DFT results

When Li3V3S5Se (Cm) (-0.75% biaxial strain in the (001) plane) is calculated with GGA-PBEsol, the longest S bond length in the first coordination shell is 2.660 Å and the out-of-plane strain ε⊥ for the (001) orientation is 0.626 %. We ran GGA-PBEsol on Sn₂STe (Pm) ((010) plane strained biaxially by -0.75%) and found that its longest S bond length in the first coordination shell is 2.741 Å and its out-of-plane strain ε⊥ for the (010) orientation is 0.451 %. We ran GGA-PBE on Cd4S3Se (Cm) (-1.5% biaxial strain in the (001) plane) and found that its longest S bond length in the first coordination shell is 2.585 Å and its out-of-plane strain ε⊥ for the (001) orientation is 1.694 %. We ran GGA-PBEsol on B₂Nb₂SO₇ (Cm) ((010) plane strained biaxially by -2%) and found that its longest S bond length in the first coordination shell is 1.859 Å and its out-of-plane strain ε⊥ for the (010) orientation is 0.783 %. We ran GGA-PBEsol on Cd₂MnS₃ (Imm2) (+0.75% [010] uniaxial strain) and found that its longest S bond length in the first coordination shell is 2.523 Å and its avg. transverse strain εT is -0.281 %. When Mn2SnS4 (Cmmm) (+1.2% biaxial strain in the (001) plane) is calculated with GGA-PBEsol, the longest S bond length in the first coordination shell is 2.583 Å and the out-of-plane strain ε⊥ for the (001) orientation is -0.591 %. We ran r2SCAN+D3(BJ) on HfPtS₄ (P2/m) ((100) plane strained biaxially by -1.5%) and found that its longest S bond length in the first coordination shell is 2.524 Å and its out-of-plane strain ε⊥ for the (100) orientation is 1.258 %. We ran r²SCAN on Pb₂STe (Pmm2) ((100) plane strained biaxially by -1.5%) and found that its longest S bond length in the first coordination shell is 3.557 Å and its out-of-plane strain ε⊥ for the (100) orientation is 1.175 %. When ZrPtS₄ (P2/m) (+2% [001] uniaxial strain) is calculated with PBE+D3(BJ), the longest S bond length in the first coordination shell is 2.558 Å and the avg. transverse strain εT is -0.454 %. When Pb₂SSe (Pmm2) is calculated with GGA-PBE, the longest S bond length in the first coordination shell is 3.222 Å. When VSnS₄ (Cmmm) (at a pressure of 1 GPa) is calculated with GGA-PBEsol, the longest S bond length in the first coordination shell is 2.872 Å and the relative volume change is -1.114 %. We ran r²SCAN on Pb₁₀S₉Se (C2/m) (+1.5% [001] uniaxial strain) and found that its longest S bond length in the first coordination shell is 3.021 Å and its avg. transverse strain εT is -0.459 %.